Formula, System, Method, Remark, Nearest-neighbor distance from the molecule's Ru to inhibitor H [Å], Height of the precursor Ru atom above the topmost heavy atom of the undisturbed layer [Å], Bader net charge of the adsorbate [e]
pristine Cu(111), "bis(ethylcyclopentadienyl)ruthenium adsorbed on a full inhibitor layer of octylphosphonic acid (bound by OctPO3H2 → PC8H18O3* + ½ H2; 5.4 per nm²), less one molecule per cell,, A = 1.48 nm² per cell", r2SCAN+rVV10, the reference layer relaxed to a lower form, 3.10, 2.8, 0.02
bare TiN(100), "bis(ethylcyclopentadienyl)ruthenium adsorbed on a full inhibitor layer of butylsilane (bound by SiH3(nBu) → SiC4H11* + ½ H2; 5.6 per nm²), 1.78 nm² cell", r2SCAN+rVV10, -, 3.17, 3.5, 0.01